First-principles data

Q: What does r2SCAN give for a neutral Al-on-Ti antisite in Ti2AlC [R-3m] (28-atom cell)?
A: The average outward breathing displacement of the defect's nearest neighbours is 0.024 angstrom and the maximum host-atom displacement Δr_max is 0.024 angstrom.

Task: estimate the HSE06 result for PtPd₅Cu₆ (010) [Cmmm] (t_film = 6.3 Å) (remark: doubtful: it includes the strain energy of another functional's geometry).
Answer: γ_surf 1.43 J m-2

Q: What does OFR2 give for Pd_Ni in HfPtNi₄ [F4̄3m] (1/16 substitution)?
A: The DOS near E_F (about ±0.4 eV) is 1.071 states/eV per atom.

Q: What does PBEsol give for RbZnInAs₂ (100) [C2/m] (t_film = 13.5 Å)?
A: The computed band gap is 0.28 eV.

Q: What does r2SCAN give for MnBe₃Se₄ [P4̄3m] (remark: not the ground state)?
A: The shear modulus (VRH average) is 38.01 GPa, the isotropic Young's modulus in the Voigt–Reuss–Hill (VRH) scheme is 97.09 GPa, the maximum atom-resolved spin moment is 4.331 Bohr magnetons, the BeSe–MnSe mixing energy (F4̄3m endmembers as reference) is 52.44 meV atom⁻¹, the isotropic Poisson ratio (VRH) is 0.277 and the longitudinal sound velocity v_l (polycrystalline) is 5.354 km s⁻¹.

Task: estimate the PBEsol result for Co₂Ni₃ (0001) [R3̄m] (t_film = 10.0 Å).
Answer: computed band gap 0.00 eV

Q: What does PET-OMat-S (machine-learned potential) give for FePd₃ (100) [I4/mmm] (t_film = 3.8 Å)?
A: The γ_surf is 1.53 J m-2.

Q: What does HSEsol give for BaAuSbTe₃ (010) [P2₁/m] (t_film = 11.1 Å)?
A: The computed band gap is 1.27 eV.